As measured, undoped Ag2ZnSiS4 (Pc) has an optical gap of 3.28 eV. Substitutional In on the Zn site in wurtzite-kesterite Ag₂ZnSiS₄ (1 of 4 replaced) was studied in HSE, where its calculated widest gap in the density of states around EF equals 1.534 eV, its calculated gap between the highest occupied and lowest unoccupied levels equals 0.488 eV, its total spin magnetic moment of the cell equals 1 Bohr magnetons and its maximum spin magnetic moment on a single atom equals 0.245 Bohr magnetons.
Neutral antisite Ga on the As sublattice (site 3 of 5) in In₂Ga₄As₅Sb in Pm (48-site supercell, all Δμ = 0 relative to the elemental phases) was studied in SCAN+rVV10 (remark: doubtful: it includes the strain energy of another functional's geometry), where its formation energy equals 1.58 eV.
A (100)-oriented surface of TiNiGe₂ in P4/nmm (11.0 Å thin film) was studied in HSE, where its work function equals 4.40 eV.
Within r2SCAN+D3(BJ)-ATM, a neutral Rh vacancy defect (site 1 of 3) in CaY₂Rh₉ in C2/m (supercell size: 36 atoms) is found to have a near-Fermi-level density of states (DOS, window half-width ≈ 0.4 eV) of 0.935 states/eV per atom.
A (110)-oriented surface of ordered PbS₀.₂Te₀.₈ in C2/m (8.5 Å thin film) was studied in LDA (remark: doubtful: it includes the strain energy of another functional's geometry), where its surface formation energy equals 0.47 J/m².
A 2D sheet of SnGeSeTe in Pm (1L) was studied in r2SCAN+rVV10 (remark: doubtful), where its ionization potential (IP) equals 4.13 eV.
Within GGA-PBEsol, LiCaGaN₂ in P2₁/c is found to have a volume of 11.6 Å^3/atom.
The (11-20) surface of Th2N2Se in P-3m1 (6.0 Å film) was studied in GGA-PBEsol, where its EA equals 2.54 eV.
The (010) surface of Fe2CoPt3 in Cmmm (11.4 Å film) was studied in r²SCAN, where its calculated band gap Eg equals 0.00 eV.
A neutral Pd vacancy (11-fold site) in YPd5Si in P4/mmm (28-atom cell, from the pure elements) was studied in r²SCAN, where its formation energy equals 1.93 eV.
Within SevenNet-l3i5 (machine-learned potential), Ti₂W₂CrMoCo₁₀ in Imm2 is found to have a G_Hill of 48.23 GPa, an E_Hill of 135.0 GPa, a maximum zone-centre phonon frequency ω_max of the modelled cell of 287.3 1/cm, a ΔE_mix vs. Amm2 TiWMoCo₅ and Amm2 TiWCrCo₅ of 1.184 meV/atom, a VRH Poisson's ratio of 0.399 and a longitudinal sound velocity vl (polycrystalline) of 5.267 km/s.
A neutral O vacancy defect (site 2 of 3) in SrCaGa₄O₈ in Imm2 (28-site supercell, all Δμ = 0 relative to the elemental phases) was studied in r²SCAN, where its formation energy equals 3.98 eV.
Substitutional La on the Y site in Mg₂YPd₃ in P4/mmm (1 of 4 replaced) was studied in MS0 (remark: doubtful: it includes the strain energy of another functional's geometry), where its ΔE_sub equals 0.65 eV.
Substitutional As on the Se site (next to 1 Ga and 3 V) in V₃CoGaSe₈ in R3m (1 of 16 replaced) was studied in GGA-PBEsol (remark: doubtful: the average over energy may be far from the value at the Fermi level itself, and can even change the other way), where its near-Fermi-level density of states (DOS, window half-width ≈ 0.4 eV) equals 0.550 states/eV per atom and its spin polarisation of the electronic states near the Fermi level equals -5.85 %.
Substitutional K on the vanadium site in ZnV₂O₄ in I4₁/amd (1 of 8 replaced) was studied in HSE (remark: not the ground state), where its total spin magnetic moment of the cell equals 12 Bohr magnetons and its maximum spin magnetic moment on a single atom equals 1.608 Bohr magnetons.
Ca₃SiO₄Br₂ in P1̄ was studied in GAM, where its calculated band gap Eg equals 4.46 eV.
Within GGA-PBEsol, YRhCd₄ in F4̄3m is found to have a G_Hill of 47.39 GPa, an E_Hill of 122.4 GPa, an elastic modulus C11 of 160.1 GPa, an elastic modulus C12 of 66.41 GPa, an elastic modulus C44 of 47.77 GPa and a maximum zone-centre phonon frequency ω_max of the modelled cell of 270.8 1/cm.
NbMo₃ in P4/mmm was studied in MS-B86bl, where its near-Fermi-level density of states (DOS, window half-width ≈ 0.4 eV) equals 0.526 states/eV per atom.
Y₄HfC₅ in I4/m was studied in GAM, where its volume equals 15.6 Å^3/atom.
V2Mo2Ge3Si5 in Amm2 was studied in HSE03, where its near-Fermi-level density of states (DOS, window half-width ≈ 0.4 eV) equals 0.310 states/eV per atom.
Within HISS, the (110) surface of HfTiSe4 in Imma (7.7 Å film) is found to have an ionization potential (IP) of 6.18 eV.
A (100)-oriented surface of ordered Cd₀.₂Zn₀.₈O in I4̄ (7.3 Å thin film) was studied in r2SCAN+D4, where its surface formation energy equals 1.68 J/m².
Ga3S4 in I41/amd was studied in r²SCAN, where its lattice parameter a equals 7.214 Å and its lattice constant c equals 10.25 Å.
Within r²SCAN, substitutional Pb on the In site in MgPt₂In in P4/mmm (1 of 8 replaced) is found to have a near-Fermi-level density of states (DOS, window half-width ≈ 0.4 eV) of 0.304 states/eV per atom.
WIr₂Al₈ in Immm was studied in MACE-MPA-0 (machine-learned potential), where its lowest zone-center optical phonon frequency (negative if imaginary) equals 99.44 1/cm.
A (100)-oriented surface of SrPd₂ZnAl in I4̄m2 (4.2 Å thin film) was studied in OFR2 (remark: doubtful: it includes the strain energy of another functional's geometry), where its surface formation energy equals 1.02 J/m².
PbGe₃Si₁₄C₂ in Pm was studied in HSE (remark: doubtful: it includes the strain energy of another functional's geometry), where its ΔE_mix vs. R3m Ge₂Si₇C and R3m Pb₂Si₇C equals 40.15 meV/atom.
Within rVV10, HfSeHBr in R3m (remark: without LO-TO splitting) is found to have a highest-frequency Γ mode without LO–TO splitting of 1153 1/cm.
A (110)-oriented surface of ordered Hg₀.₅Zn₀.₅Te in I4̄2d (8.9 Å thin film) was studied in GGA-PBEsol, where its surface formation energy equals 0.24 J/m².
Within HSE, the (010) surface of MgPd3P in P21/m (5.9 Å film) is found to have a calculated band gap Eg of 0.00 eV.
Within PET-OMat-S (machine-learned potential), Zr5TiPd10 in I4mm is found to have a G_Hill of 30.19 GPa, an E_Hill of 84.59 GPa, a maximum zone-centre phonon frequency ω_max of the modelled cell of 216.3 1/cm, a VRH Poisson's ratio of 0.401, a longitudinal sound velocity vl (polycrystalline) of 4.435 km/s and a speed of sound (shear waves, polycrystal) of 1.802 km/s.
The (110) surface of Sr4Mg3Ag in P4/mmm (5.7 Å film) was studied in LDA, where its work function equals 1.58 eV.